Relaxed structures from a DFT study of Hg on Zn's site at the threading screw (c-type) dislocation in ZnO (P63mc)

They can include metastable forms and reference structures, such as a clean host or a free molecule. Learned potentials proposed many of the starting structures, and made any amorphous part.

The defect in the dipole's cell (HgO336Zn335), relaxed in r2SCAN:
672
Lattice="17.7143 -19.567 2.6031 20.9673 19.567 -2.603 0 0 10.4225" pbc="T T T"
O 27.65 12.119 -1.486
O 18.052 12.103 -1.403
O 16.469 14.872 -1.414
O 21.235 12.128 -1.268
O 24.447 12.13 -1.296
O 19.623 14.961 -1.17
Zn 14.756 10.239 -1.062
O 22.841 14.952 -1.107
Zn 16.395 7.48 -0.851
Zn 27.703 10.238 -0.909
Zn 16.384 12.992 -0.87
O 21.223 17.767 -0.851
Zn 26.089 7.437 -0.769
Zn 18.006 10.238 -0.793
Zn 19.612 7.439 -0.664
Zn 21.229 10.248 -0.676
Zn 24.466 10.247 -0.713
Zn 26.091 13.041 -0.703
Zn 19.607 13.059 -0.655
Zn 17.992 4.652 -0.572
Zn 22.853 7.445 -0.636
Zn 22.846 13.047 -0.598
Zn 17.97 15.859 -0.573
Zn 24.491 4.644 -0.523
Zn 21.235 4.655 -0.469
Zn 21.22 15.842 -0.415
Zn 19.628 1.88 -0.223
Zn 22.876 1.876 -0.208
O 5.123 4.651 -0.11
O 32.271 1.887 -0.006
Zn 1.862 0.902 0.086
Zn 5.106 0.891 0.094
Zn 37.282 0.897 0.117
O 8.3 4.772 0.09
Zn 14.6 -0.887 0.193
Zn 24.443 -0.886 0.152
Zn 8.307 0.847 0.194
Zn 33.936 0.9 0.203
O 9.765 2.124 0.177
O 34.027 4.657 0.221
O 29.101 -2.126 0.316
Zn 27.651 -0.83 0.295
O 9.99 7.455 0.426
Zn 16.346 -3.662 0.527
Zn 6.722 3.664 0.502
O 11.455 -4.645 0.623
Zn 26.055 -3.662 0.58
O 11.646 4.643 0.61
O 11.595 10.256 0.576
O 30.964 -4.651 0.708
O 30.799 4.642 0.704
Zn 30.886 -1.497 0.817
Zn 11.537 1.54 0.758
O 13.213 7.462 0.792
Zn 13.131 -3.588 0.865
Zn 32.48 3.583 0.923
Zn 9.825 3.92 0.931
Zn 8.278 6.575 0.862
O 29.242 7.444 0.923
O 14.81 10.267 0.919
Zn 27.607 -6.576 0.964
O 8.279 -4.616 1.094
Zn 29.159 -3.918 1.063
O 32.786 -1.97 1.107
O 13.444 1.992 1.088
O 14.833 4.693 1.145
O 16.427 7.465 1.128
O 27.632 10.242 1.069
O 16.41 13.089 1.106
Zn 11.565 -6.499 1.248
O 9.955 -1.716 1.204
O 27.624 4.613 1.182
Zn 11.537 6.522 1.224
O 26.029 7.438 1.207
O 18.024 10.273 1.184
Zn 30.869 -6.528 1.333
O 29.306 1.7 1.296
O 19.614 7.435 1.314
O 22.826 7.443 1.344
O 21.222 10.269 1.303
O 24.43 10.271 1.266
O 19.618 13.104 1.325
O 26.039 13.089 1.279
Zn 9.951 -9.327 1.386
O 5.099 -4.617 1.404
O 17.994 4.608 1.408
Zn 30.919 6.484 1.355
Zn 13.138 9.334 1.391
O 22.826 13.088 1.38
O 18.002 15.931 1.409
Zn 9.972 -3.693 1.512
O 21.215 4.616 1.512
O 24.439 4.616 1.461
Zn 29.304 9.308 1.542
Zn 14.743 12.132 1.547
Zn 8.349 -6.514 1.618
O 6.709 -1.812 1.581
Zn 29.319 3.684 1.588
O 21.218 15.898 1.563
Zn 32.503 -3.806 1.674
O 3.494 -1.809 1.736
O 35.709 -1.762 1.673
O 16.354 1.768 1.672
O 26.053 1.811 1.653
Zn 13.146 3.824 1.662
Zn 27.696 6.508 1.718
Zn 14.754 6.584 1.661
Zn 16.369 9.345 1.706
O 19.593 1.805 1.759
O 22.835 1.809 1.774
Zn 26.064 9.309 1.808
Zn 17.981 12.134 1.83
Zn 27.665 12.079 1.753
Zn 16.345 14.938 1.791
Zn 17.974 6.517 1.909
Zn 19.6 9.319 1.893
Zn 22.834 9.325 1.931
Zn 24.45 12.123 1.935
Zn 6.756 -3.743 2.006
Zn 16.335 3.721 2.002
Zn 21.217 6.523 2.016
Zn 24.456 6.523 1.962
Zn 21.208 12.127 1.962
O 17.927 -0.993 2.094
O 21.203 -0.98 2.091
O 24.466 -0.982 2.139
O 1.865 0.984 2.07
O 5.13 0.984 2.082
O 37.273 1.003 2.102
Zn 26.093 3.745 2.076
Zn 19.574 14.935 2.061
Zn 22.827 14.913 2.123
Zn 3.503 -3.734 2.169
O 14.565 -1.049 2.228
O 8.353 1.011 2.195
O 33.91 1.083 2.243
Zn 19.586 3.733 2.188
Zn 22.837 3.735 2.206
O 27.704 -1.006 2.307
Zn 8.26 -0.927 2.279
Zn 34.013 -0.919 2.272
Zn 11.061 -0.646 2.263
Zn 14.632 0.958 2.294
O 19.582 -14.915 2.433
O 19.577 -3.752 2.376
O 22.831 -3.75 2.405
Zn 5.119 -0.957 2.439
Zn 30.428 0.646 2.359
Zn 27.61 0.937 2.356
Zn 21.195 17.697 2.377
O 16.314 -14.916 2.52
O 16.323 -3.754 2.506
Zn 1.878 -0.947 2.48
Zn 37.314 -0.938 2.469
Zn 17.962 0.946 2.464
Zn 21.211 0.951 2.501
Zn 24.456 0.961 2.496
O 6.75 3.754 2.493
O 17.96 -12.132 2.628
O 21.208 -12.121 2.602
O 19.586 -9.326 2.642
O 17.966 -6.529 2.615
O 21.205 -6.528 2.565
O 26.082 -3.752 2.57
O 24.424 -12.081 2.726
O 22.819 -9.308 2.679
O 24.455 -6.533 2.672
O 11.543 1.117 2.701
O 14.716 -12.115 2.815
O 16.351 -9.339 2.756
O 14.724 -6.573 2.819
Zn 19.568 -1.829 2.809
Zn 22.822 -1.826 2.837
O 30.917 -1.124 2.803
Zn 3.493 1.827 2.8
O 8.347 6.564 2.838
O 26.072 -9.334 2.872
O 27.68 -6.553 2.942
O 13.079 -3.798 2.853
Zn 16.294 -1.808 2.859
Zn 6.714 1.824 2.914
Zn 35.648 1.818 2.883
O 9.949 3.847 2.882
O 32.431 3.816 2.911
Zn 17.963 -15.884 3.001
Zn 21.201 -15.889 2.989
O 13.099 -9.321 3.02
O 29.282 -3.813 3.025
Zn 26.047 -1.821 2.976
O 9.986 9.315 3.027
O 11.465 -12.118 3.127
Zn 17.973 -4.623 3.128
Zn 21.197 -4.624 3.075
Zn 5.097 4.63 3.111
Zn 14.73 -15.903 3.168
Zn 19.591 -13.087 3.18
Zn 22.807 -13.087 3.232
Zn 19.594 -7.446 3.233
O 11.49 -6.509 3.228
Zn 24.422 -4.626 3.17
Zn 9.817 1.917 3.221
O 11.599 6.493 3.207
Zn 16.364 -13.091 3.282
Zn 17.991 -10.279 3.301
Zn 21.2 -10.265 3.268
Zn 22.805 -7.43 3.267
O 30.925 -6.501 3.315
Zn 14.775 -4.675 3.322
Zn 29.194 -1.882 3.331
O 30.845 6.504 3.338
Zn 24.398 -10.235 3.394
O 9.882 -9.313 3.364
Zn 16.392 -7.462 3.353
Zn 13.195 -1.936 3.415
Zn 8.252 4.679 3.396
Zn 34.132 4.676 3.382
O 13.204 9.289 3.371
Zn 13.143 -13.076 3.531
Zn 14.768 -10.261 3.486
Zn 26.009 -7.458 3.458
Zn 27.576 -4.668 3.487
O 9.767 -3.838 3.482
Zn 32.555 1.953 3.462
O 29.246 9.313 3.523
O 14.816 12.103 3.525
Zn 13.166 -7.455 3.649
O 8.25 -6.549 3.598
O 13.141 3.583 3.631
O 29.112 3.838 3.56
O 14.788 6.456 3.635
Zn 9.923 7.444 3.644
Zn 27.64 -10.243 3.652
O 32.509 -3.633 3.651
O 27.605 6.553 3.698
O 16.411 9.283 3.683
O 27.631 12.108 3.732
Zn 11.551 -10.27 3.797
Zn 29.247 -7.435 3.767
Zn 11.545 -4.624 3.821
O 26.021 9.326 3.786
Zn 11.537 10.253 3.81
O 18.033 12.103 3.806
O 16.457 14.909 3.764
Zn 30.832 -4.64 3.941
Zn 11.474 4.637 3.864
Zn 30.896 4.61 3.906
O 18.002 6.463 3.887
O 24.422 6.482 3.943
O 19.624 9.287 3.87
O 22.828 9.306 3.911
O 21.228 12.127 3.942
O 24.438 12.145 3.914
Zn 9.95 -7.459 4.015
O 6.679 -3.649 3.995
O 11.347 -1.379 3.975
O 16.373 3.645 3.98
O 21.218 6.48 3.994
Zn 13.122 7.437 4.041
O 19.618 14.951 4.044
O 3.466 -3.674 4.148
O 30.704 1.411 4.057
O 26.022 3.655 4.065
Zn 29.307 7.445 4.137
O 22.84 14.958 4.104
O 19.593 3.675 4.166
O 22.811 3.675 4.185
Zn 14.75 10.238 4.151
Zn 32.305 -1.773 4.32
O 8.181 -0.794 4.259
O 34.039 -0.786 4.281
O 14.614 0.84 4.293
O 27.508 0.793 4.342
Zn 14.688 4.608 4.337
Zn 27.687 10.229 4.312
Zn 16.372 13.029 4.321
Zn 8.272 -4.765 4.375
Zn 9.557 -2.145 4.354
O 5.06 -0.878 4.418
O 37.3 -0.876 4.447
O 17.938 0.89 4.441
Zn 12.772 1.724 4.35
Zn 28.895 2.137 4.422
Zn 16.35 7.43 4.356
Zn 26.043 7.481 4.448
Zn 17.982 10.232 4.411
O 21.216 17.765 4.359
O 1.853 -0.888 4.459
O 21.187 0.894 4.48
O 24.398 0.879 4.475
Zn 27.62 4.761 4.458
Zn 19.586 7.437 4.543
Zn 21.212 10.248 4.535
Zn 24.445 10.267 4.5
Zn 26.082 13.055 4.51
Zn 5.101 -4.655 4.63
Zn 17.939 4.638 4.641
Zn 22.827 7.453 4.577
Zn 19.596 13.048 4.555
Zn 22.834 13.054 4.614
Zn 17.965 15.839 4.648
Zn 21.198 4.657 4.741
Zn 24.438 4.659 4.687
O 16.352 -1.874 4.848
O 19.597 -1.873 4.791
O 22.853 -1.878 4.819
Zn 35.619 -1.843 4.84
O 3.527 1.876 4.781
Zn 16.242 1.855 4.802
Zn 21.215 15.841 4.794
Zn 6.675 -1.873 4.903
O 6.822 1.862 4.899
O 35.715 1.9 4.87
O 17.96 -15.805 4.982
O 21.213 -15.816 4.97
Zn 3.467 -1.879 4.974
O 26.129 -1.879 4.965
Zn 19.553 1.877 4.979
Zn 22.798 1.883 5.011
Zn 26.004 1.886 4.974
O 14.708 -15.8 5.146
O 17.967 -4.647 5.107
O 21.22 -4.649 5.055
O 5.157 4.643 5.094
O 19.598 -13.035 5.158
O 22.835 -13.03 5.213
O 21.218 -10.236 5.247
O 19.598 -7.442 5.213
O 22.843 -7.433 5.247
O 24.482 -4.651 5.154
O 10.15 1.881 5.152
O 16.348 -13.03 5.26
O 17.987 -10.255 5.279
O 16.383 -7.481 5.33
O 14.79 -4.77 5.302
O 29.439 -1.868 5.328
Zn 17.98 -0.888 5.316
Zn 21.219 -0.896 5.32
Zn 1.894 0.903 5.299
Zn 5.152 0.892 5.311
Zn 37.339 0.9 5.326
Zn 17.953 -17.731 5.409
O 24.451 -10.226 5.37
O 26.084 -7.454 5.435
O 13.325 -2.123 5.391
Zn 24.464 -0.889 5.368
Zn 14.78 -0.844 5.409
Zn 8.496 0.885 5.398
Zn 34.146 0.877 5.444
O 32.708 2.185 5.427
O 8.411 4.65 5.365
O 34.156 4.804 5.362
O 13.112 -12.987 5.505
O 14.734 -10.225 5.464
O 27.721 -4.663 5.46
Zn 27.734 -0.866 5.497
O 13.1 -7.454 5.633
Zn 19.6 -3.675 5.609
Zn 22.832 -3.682 5.634
O 10.005 7.445 5.624
Zn 19.591 -14.94 5.664
O 29.329 -7.461 5.747
Zn 16.366 -3.662 5.718
Zn 6.745 3.66 5.733
Zn 16.364 -14.941 5.759
Zn 21.203 -12.119 5.834
O 11.493 -10.254 5.779
Zn 17.996 -6.479 5.841
Zn 21.21 -6.479 5.799
O 11.445 -4.641 5.819
Zn 26.053 -3.669 5.821
O 11.636 4.642 5.836
O 11.597 10.248 5.789
Zn 17.994 -12.136 5.861
Zn 19.601 -9.301 5.874
Zn 22.808 -9.287 5.917
Zn 24.435 -6.48 5.908
O 30.955 -4.661 5.917
O 30.796 4.633 5.91
Zn 14.784 -12.11 6.034
Zn 24.397 -12.099 5.973
Zn 16.404 -9.331 5.99
O 9.877 -7.458 5.998
Zn 11.553 -1.541 5.97
O 13.202 7.441 6.017
Zn 26.035 -9.311 6.104
Zn 14.812 -6.576 6.07
Zn 13.265 -3.92 6.142
Zn 30.928 1.728 6.055
Zn 9.96 3.584 6.075
Zn 8.333 6.491 6.057
O 29.234 7.473 6.121
O 14.809 10.25 6.128
Zn 13.164 -9.326 6.248
Zn 27.653 -6.507 6.163
Zn 29.266 -3.656 6.183
Zn 32.65 3.965 6.231
O 9.646 -1.99 6.297
O 14.811 4.611 6.309
O 16.41 7.436 6.332
O 27.647 10.286 6.291
O 16.445 13.026 6.3
Zn 11.558 -12.133 6.369
Zn 11.553 -6.521 6.43
O 8.257 -4.691 6.35
O 32.593 -1.838 6.356
O 13.135 1.713 6.421
O 28.965 2.027 6.359
O 27.591 4.715 6.433
O 26.013 7.482 6.426
O 18.028 10.239 6.388
Zn 11.524 6.494 6.462
Zn 30.904 6.516 6.54
O 19.617 7.427 6.523
O 21.227 10.266 6.514
O 24.43 10.288 6.478
O 19.631 13.089 6.536
O 26.056 13.107 6.489
Zn 9.953 -9.331 6.593
Zn 30.856 -6.512 6.569
O 5.095 -4.603 6.61
O 17.993 4.613 6.624
O 22.827 7.444 6.557
Zn 13.14 9.316 6.6
O 22.838 13.093 6.592
O 18.033 15.919 6.636
Zn 13.118 3.69 6.727
O 21.221 4.615 6.722
O 24.437 4.617 6.666
Zn 14.754 12.119 6.743
Zn 32.477 -3.75 6.79
O 35.703 -1.799 6.831
O 16.382 1.811 6.8
Zn 14.742 6.509 6.833
Zn 29.312 9.335 6.757
O 21.244 15.896 6.772
Zn 8.337 -6.582 6.866
Zn 9.943 -3.824 6.87
O 6.735 -1.765 6.876
Hg 30.736 -0.758 6.949
O 26.071 1.779 6.946
Zn 16.366 9.318 6.907
O 3.495 -1.801 6.956
O 19.599 1.81 6.962
O 22.839 1.806 6.992
Zn 29.267 3.848 6.973
Zn 27.681 6.599 6.968
Zn 26.071 9.355 7.028
Zn 18.009 12.091 7.041
Zn 16.426 14.84 7.031
Zn 17.972 6.522 7.118
Zn 19.61 9.308 7.104
Zn 22.843 9.326 7.143
Zn 24.469 12.141 7.148
Zn 6.754 -3.719 7.207
Zn 16.334 3.742 7.224
Zn 21.22 6.521 7.228
Zn 24.458 6.525 7.176
Zn 21.227 12.123 7.175
O 17.961 -0.982 7.304
O 21.225 -0.978 7.303
O 1.888 0.985 7.282
O 5.163 0.997 7.295
O 37.308 0.992 7.312
Zn 26.09 3.734 7.28
Zn 19.611 14.92 7.271
Zn 22.855 14.919 7.335
O 17.984 -17.681 7.39
Zn 3.502 -3.728 7.386
O 14.736 -1.011 7.41
O 24.493 -0.991 7.351
O 34.083 1.005 7.431
O 8.527 1.051 7.433
Zn 19.589 3.736 7.393
Zn 22.842 3.734 7.423
Zn 8.455 -0.956 7.5
O 27.83 -1.027 7.523
Zn 34.068 -0.945 7.48
Zn 12.03 0.641 7.478
Zn 14.83 0.926 7.496
O 19.608 -14.914 7.644
O 22.847 -3.755 7.614
O 19.596 -3.747 7.59
Zn 27.794 0.992 7.594
Zn 21.245 17.695 7.589
O 16.354 -14.902 7.739
O 16.342 -3.752 7.709
Zn 37.294 -0.951 7.668
Zn 1.871 -0.946 7.692
Zn 5.124 -0.943 7.665
Zn 17.971 0.959 7.662
Zn 21.212 0.953 7.714
Zn 24.461 0.95 7.722
O 6.766 3.754 7.712
O 17.983 -12.125 7.84
O 21.229 -12.126 7.814
O 17.979 -6.528 7.822
O 21.217 -6.532 7.777
O 26.096 -3.748 7.798
O 24.467 -12.126 7.948
O 19.601 -9.327 7.853
O 22.838 -9.323 7.894
O 24.462 -6.531 7.886
O 11.546 -1.12 7.915
O 14.764 -12.06 8.013
O 16.373 -9.32 7.968
O 14.746 -6.561 8.048
Zn 19.595 -1.824 8.026
Zn 22.845 -1.831 8.046
O 30.848 1.214 7.984
Zn 3.519 1.832 8.007
O 8.362 6.569 8.032
O 26.079 -9.343 8.081
O 27.692 -6.567 8.137
O 13.142 -3.847 8.094
Zn 16.374 -1.822 8.132
Zn 6.795 1.807 8.063
O 10.011 3.796 8.063
Zn 17.99 -15.883 8.217
Zn 21.226 -15.888 8.199
O 13.106 -9.308 8.229
O 29.327 -3.792 8.169
Zn 26.111 -1.801 8.152
Zn 35.715 1.815 8.15
O 32.501 3.823 8.17
O 9.982 9.312 8.239
Zn 17.994 -4.625 8.329
Zn 21.214 -4.628 8.287
Zn 5.113 4.62 8.333
Zn 14.76 -15.89 8.36
Zn 19.608 -13.087 8.393
Zn 22.825 -13.096 8.448
O 11.48 -12.101 8.354
Zn 19.605 -7.447 8.445
O 11.49 -6.49 8.414
Zn 24.437 -4.625 8.394
Zn 13.273 -1.918 8.437
O 11.598 6.504 8.443
Zn 16.383 -13.078 8.489
Zn 18.004 -10.275 8.516
Zn 21.213 -10.27 8.481
Zn 22.818 -7.441 8.479
O 30.923 -6.507 8.549
Zn 32.611 1.852 8.475
Zn 8.313 4.67 8.532
O 30.847 6.483 8.521
Zn 24.419 -10.267 8.599
O 9.886 -9.284 8.575
Zn 16.415 -7.455 8.581
Zn 14.838 -4.677 8.608
Zn 27.629 -4.672 8.641
Zn 9.895 1.934 8.625
O 13.207 9.304 8.58
Zn 14.788 -10.221 8.704
Zn 26.021 -7.463 8.659
O 13.325 3.836 8.697
Zn 34.193 4.665 8.675
O 29.252 9.293 8.735
O 14.829 12.1 8.725
Zn 13.206 -12.972 8.765
O 8.302 -6.454 8.841
O 32.627 -3.808 8.769
O 9.948 -3.583 8.839
Zn 29.215 -1.946 8.782
O 14.841 6.544 8.814
Zn 27.643 -10.261 8.861
Zn 13.167 -7.439 8.85
O 29.284 3.596 8.932
O 27.656 6.468 8.941
Zn 9.921 7.442 8.865
O 16.431 9.316 8.887
Zn 11.553 -10.243 9.012
Zn 29.247 -7.444 8.986
Zn 11.545 4.618 9.035
O 26.045 9.298 9.004
Zn 11.534 10.245 9.018
Zn 11.615 -4.637 9.073
Zn 30.871 -4.62 9.132
O 18.024 6.474 9.1
O 19.639 9.287 9.083
O 22.841 9.3 9.122
Zn 9.969 -7.434 9.248
O 6.718 -3.642 9.185
O 31.023 -1.246 9.248
O 11.744 1.378 9.189
O 16.414 3.648 9.214
Zn 30.974 4.614 9.151
O 21.238 6.478 9.206
O 24.445 6.471 9.154
Zn 13.139 7.448 9.232
O 26.063 3.65 9.257
O 3.497 -3.672 9.364
O 19.63 3.674 9.373
O 22.848 3.674 9.401
Zn 29.33 7.427 9.369
Zn 8.4 -4.607 9.544
Zn 32.77 -2.033 9.534
O 8.473 -0.836 9.5
O 34.236 -0.777 9.48
O 14.915 0.793 9.476
Zn 6.741 -7.426 9.563
Zn 10.31 -1.725 9.557
O 5.151 -0.886 9.641
O 37.365 -0.871 9.648
O 27.825 0.845 9.591
O 18.036 0.879 9.641
Zn 29.697 1.71 9.63
Zn 13.535 2.141 9.568
Zn 27.744 4.616 9.633
Zn 14.818 4.76 9.592
O 1.901 -0.889 9.671
O 21.251 0.893 9.693
O 24.5 0.89 9.698
Zn 5.149 -4.634 9.843
Zn 6.844 -1.852 10.006
O 19.571 -1.871 10.008
O 22.836 -1.876 10.028
O 3.491 1.877 9.989
O 16.275 -1.862 10.117
O 26.088 -1.87 10.14
Zn 35.731 -1.858 10.113
O 6.738 1.878 10.052
Zn 16.418 1.872 10.122
Zn 26.191 1.86 10.077
O 35.613 1.872 10.138
O 17.973 -15.81 10.197
O 21.225 -15.811 10.179
Zn 3.531 -1.871 10.175
O 14.723 -15.813 10.35
O 17.939 -4.641 10.312
O 21.205 -4.647 10.267
O 19.594 -13.03 10.371
O 22.832 -13.04 10.426
O 19.58 -7.436 10.425
O 24.464 -4.65 10.373
O 12.948 -1.883 10.368
O 16.348 -13.026 10.47
O 17.969 -10.239 10.495
O 21.209 -10.236 10.459
O 22.828 -7.435 10.457
Zn 17.941 -0.891 10.533
Zn 21.202 -0.898 10.53
Zn 17.978 -17.736 10.626
O 24.436 -10.241 10.575
O 26.047 -7.492 10.637
O 16.341 -7.438 10.556
O 27.643 -4.769 10.621
O 14.682 -4.651 10.578
O 13.127 -13.007 10.74
O 14.728 -10.221 10.682
O 13.084 -7.447 10.83
Zn 19.581 -3.677 10.819
Zn 22.819 -3.678 10.846
Zn 19.602 -14.937 10.875
Zn 16.377 -14.937 10.959
Zn 21.205 -12.12 11.045
O 11.492 -10.255 10.989
O 29.319 -7.463 10.969
Zn 21.199 -6.478 11.009
Zn 17.991 -12.124 11.072
Zn 19.594 -9.297 11.086
Zn 22.804 -9.291 11.123
Zn 17.981 -6.471 11.06
Zn 24.424 -6.482 11.113
Zn 24.404 -12.117 11.171
Zn 16.387 -9.299 11.204
O 9.888 -7.45 11.224
Zn 14.794 -12.101 11.262
Zn 26.017 -9.339 11.315
Zn 14.755 -6.495 11.267
Zn 13.158 -9.311 11.462
Zn 11.555 -12.136 11.569
O 17.942 -17.687 12.608
